| crystal | symmetry | functional | result |
|---|---|---|---|
| BaCaO8Se2 | R-3 | r2SCAN | centroid of the Ba-projected phonon DOS 81 cm-1; centroid of the Ca-projected phonon DOS 208 cm-1; centroid of the Se-projected phonon DOS 335 cm-1; centroid of the O-projected phonon DOS 435 cm-1 |
| Ba6S4Te | Cmcm | r2SCAN+rVV10 | centroid of the Ba-projected phonon DOS 84 cm-1; centroid of the Te-projected phonon DOS 74 cm-1; centroid of the S-projected phonon DOS 181 cm-1 |
| calcium gallium nitride Ca3GaN3 | Cmcm | r2SCAN | centroid of the Ca-projected phonon DOS 216 cm-1; centroid of the Ga-projected phonon DOS 210 cm-1; centroid of the N-projected phonon DOS 416 cm-1 |
| aluminum niobium oxide AlNbO4 | P2/c | r2SCAN | centroid of the Al-projected phonon DOS 390 cm-1; centroid of the Nb-projected phonon DOS 252 cm-1; centroid of the O-projected phonon DOS 485 cm-1 |
| LiLa2IrO6 | P21/c | r2SCAN | centroid of the Li-projected phonon DOS 342 cm-1; centroid of the La-projected phonon DOS 122 cm-1; centroid of the Ir-projected phonon DOS 192 cm-1; centroid of the O-projected phonon DOS 398 cm-1 |
| S2Si | P21/c | r2SCAN+rVV10 | centroid of the Si-projected phonon DOS 393 cm-1; centroid of the S-projected phonon DOS 265 cm-1 |
| aluminum chromium sulfide Al3CrS6 | R3 | r2SCAN | centroid of the Al-projected phonon DOS 272 cm-1; centroid of the Cr-projected phonon DOS 243 cm-1; centroid of the S-projected phonon DOS 271 cm-1 |
| BrCu6O8Y | Fm-3m | r2SCAN | centroid of the Y-projected phonon DOS 193 cm-1; centroid of the Cu-projected phonon DOS 228 cm-1; centroid of the Br-projected phonon DOS 68 cm-1; centroid of the O-projected phonon DOS 450 cm-1 |
| cesium chromium sulfide CsCr5S8 | C2/m | r2SCAN | centroid of the Cs-projected phonon DOS 68 cm-1; centroid of the Cr-projected phonon DOS 228 cm-1; centroid of the S-projected phonon DOS 264 cm-1 |
| GeLiO5Ta | P21/c | r2SCAN | centroid of the Li-projected phonon DOS 354 cm-1; centroid of the Ge-projected phonon DOS 305 cm-1; centroid of the Ta-projected phonon DOS 180 cm-1; centroid of the O-projected phonon DOS 466 cm-1 |
| intermetallic CuAl | C2/m | r2SCAN | centroid of the Cu-projected phonon DOS 143 cm-1; centroid of the Al-projected phonon DOS 273 cm-1 |
| BBa3O3P | P63/mmc | r2SCAN | centroid of the Ba-projected phonon DOS 91 cm-1; centroid of the B-projected phonon DOS 870 cm-1; centroid of the P-projected phonon DOS 163 cm-1; centroid of the O-projected phonon DOS 430 cm-1 |